DFT results

Calculations on an In atom (neighbours O at 2.18, 2.18, 2.19 and 2.22 Å; H at 1.89 and 2.10 Å; nearest metal Zn at 3.00 Å; 1.89 Å from the defect) at an O vacancy holding two H (charge 0; as two H on metals; the missing O was bonded to 3 In and 1 Zn; nearest metals In at 2.0 Å, Zn at 2.1 Å, In at 2.2 Å, In at 2.3 Å and Zn at 3.6 Å) in amorphous In-Ga-Zn oxide (In:Ga:Zn = 2:1:2) with r²SCAN ΔSCF (remark: not checked against measurements; a learned potential made the glass) yield a ΔE_B(In 3d) with respect to the pristine-film In average of 0.14 eV.
Calculations on the first transition state in the aqueous cleavage of the B-O bond of B(OH)2-OSi(OH)3 (a cluster model of borosilicate glass) by HF (no further explicit waters, etchant at 1 mol/L, associative path; at this point: B-F forms and H transfer) with B3LYP-D4/C-PCM yield a d(B–O) for the bond to the leaving group of 1.453 Å, an imag. freq. (abs. value) of 321 cm⁻¹, a bond-forming B–F distance of 1.675 Å and a forming bond–leaving group bond angle of 102 °.
Calculations on the band of the Si-O stretch of OH bonded to Si (mixed with the motion of the slab's own bonds; 5 modes per cell) at the reacting site after the step O-HfCl3* + Me2NNH2 → O-HfCl2(NHNMe2)* + HCl (earlier: HfCl4 binds at O-H and loses Cl as HCl) on α-cristobalite SiO2(101) with 4.9 single silanols per nm² (1.6 nm² cell) with rev-vdW-DF2 (remark: the product may have lower forms) yield an average length of the bonds undergoing the stretching vibration of 1.638 Å.
With r²SCAN, we obtain for Os [P63/mmc] (in tension along [2-1-10], other stresses relaxed) a σ_true at 13.8% tensile strain of 39.8 GPa and a σ_true at 15% tensile strain of 37.8 GPa.
Calculations on an interstitial Au atom (Auᵢ) in monoclinic Al7 N8 Sc1 [Cm] (ordered phase of the alloy) with r²SCAN with HSE06 band edges (remark: a lower state may be missing; a charge may not be stable; the carriers may be the host's own; a further charge may be stable) yield a maximum stable charge state of 3 e.
With HISS, we obtain for a Si dangling bond (backed by three Si) near the interface of Al2O3 on Si(001) (0.9 Å into the Si from interface 1, the upper (001) face of Si against Al2O3, total charge -1, reaction: Si-H + H in a bond of the channel → bare Si + H2) (remark: one path at one site in one model; the atom ends bonded to another, not bare; the bonds that change differ from those named; the products have a lower arrangement; the same calculation in HSE06 missed its lab check) an energy of the final state relative to the neutral dangling bond alone, H2 in the gas and an electron at the conduction edge of Si of 0.07 eV.
With r²SCAN, we obtain for NiGe [Pnma] (MnP-type structure, axes b < a < c, in shear on (010) along [100], other stresses relaxed) a normal strain ε_n across the shear plane at γ = 18.6% of 6.7 % and a normal strain ε_n across the shear plane at γ = 21% of 8.6 %.
With r²SCAN on HSE06 geometries, we obtain for a substitutional P impurity at the Ge site complexed with a substitutional Al impurity at the Ge site (P_Ge–Al_Ge) in α-quartz germania [P3₁21] (charge +1, spin 1/2, about C1 symmetry, nucleus: Al with 4 O at 1.69 to 1.85 Å, part of the defect, 1.85 Å from the atom with the most spin) (remark: HSE06, which gave the structure, may spread the hole too far; the isotropic part lacks core polarization) an isotropic hyperfine parameter a for ²⁷Al of -28.8 MHz and an axial part b of the aluminum-27 hyperfine interaction (A∥ = A_iso + 2b) of 0.55 MHz.
Calculations on V_O–2H complex near the interface of a-SiO₂ on a-InGaZnO₄ (2.2 Å into the a-InGaZnO₄ from interface 2) with r²SCAN (remark: one site in one model; the defect moves or rebonds away from this site; an unsure charge correction; a lower structure may be missing; the passivant doesn't stay bonded at the defect; a nearby site is lower; a lower state of another sort isn't counted; includes a wider rearrangement of the stack; not checked against measurements) yield an energy change on passivation, atoms exchanged with H₂ molecules, Fermi level at midgap of amorphous InGaZnO₄ (negative if exothermic) of -3.07 eV.
With harmonic transition-state theory on rev-vdW-DF2, we obtain for the reaction Ir(CH2CHCH2)(CO)3* → Ir(CH2CHCH2)(CO)2* + CO* on Ir(111) precovered with 5.6 NH per nm² (1.61 nm² cell) (remark: this method missed its lab check on clean surfaces' barriers; a bond is so stretched that an adsorbate may be little more than its pieces; a ligand is bound by another atom than usual; the layer rearranges into a higher form than its reference, and a lower one may exist; an adsorbed state may be short-lived; the layer has a lower arrangement that the search missed; the search may have missed a lower arrangement of the layer; may be too fast, as any rise to the separated fragments isn't counted) a log10 of the rate constant of the forward reaction in s⁻¹ at 200 °C of 12.9, a log10 of the rate constant of the forward reaction in s⁻¹ at 300 °C of 12.9 and a log10 of the rate constant of the forward reaction in s⁻¹ at 400 °C of 12.8.
Calculations on a substrate-free TiO₂ film (tetragonal rutile, P42/mnm) with (001) orientation and 10 layers of cations (2×2 cell, on both faces each of 4 O replaced by 2 F, 84 Å² cell) with one-shot HSE06 on r²SCAN+rVV10 orbitals and geometries (remark: not checked against measurements; the k-mesh can miss a band edge) yield a mean IE of the two faces of 9.44 eV.
With r²SCAN, we obtain for He at a vacancy trap site in cubic platinum [Fm3̄m] (helium with 12 Pt in its first coordination shell) (remark: run without spin, though r2SCAN would give the crystal moments; rough, from a coarse k-mesh) a relaxation volume of -4.2 Å^3.
With B2GP-PLYP-D3(BJ)//ωB97X-D3(BJ), we obtain for the gas-phase dissociative ionization e⁻ + Si(OMe)3(acac) → Si(OMe)2(acac)⁺ + OCH3 + 2 e⁻ (acac: acetylacetonato) (remark: not checked against measurements) a 0 K thermochemical limit for the reaction of 8.49 eV.
With rev-vdW-DF2, we obtain for NH₂ adsorbed on (110)-oriented, Al/Co-terminated CoAl after prior adsorption of 3.3 I atoms per nm² (0.91 nm² of surface per periodic cell) a shortest N-Al distance (adsorbate N, surface Al) of 1.93 Å, a shortest N-Co distance (adsorbate N, surface Co) of 2.01 Å and a maximum N–H bond distance in the adsorbate of 1.03 Å.
With TASK, we obtain for an interstitial O atom close to the interface of a-Al₂O₃ with bixbyite-type In₂O₃(001) (0.4 Å from interface 2 in a-Al₂O₃, coordinated by 2 Al and 1 In in the +2 charge state and by 4 Al in the -2 charge state) (remark: one site in one model; the defect moves or rebonds away from this site; its depth differs with its charge; the same calculation in HSE06 missed its lab check) an effective correlation energy U_eff at charge state 0 of 1.55 eV and an effective correlation energy U_eff at charge state -1 of -0.05 eV.
Calculations on Hf–N bond cleavage in Hf(OH)₃-NHHf(OH)₃ (a cluster model of an oxidized hafnium nitride surface) by HF in aqueous solution (pathway with the entering group first bound to the metal, at 1 M etchant with 3 more explicit waters) with ωB97M-V/SMD//B3LYP-D4 (remark: this method missed its lab check; the change with temperature is unreliable; the metal has fewer neighbors than in many solids, so may react far more easily than its film; the metal may hold too few waters; ωB97M-V's barriers on metals are below measured ones; forms with a further bridge, which can be much lower, were left out) yield a largest free energy barrier at 80 °C measured from the reactants or any preceding minimum of 66.7 kJ mol⁻¹ and a log10 of the reaction rate per bond in 1/s from the Eyring equation at 80 °C with 1 M etchant of 3.0.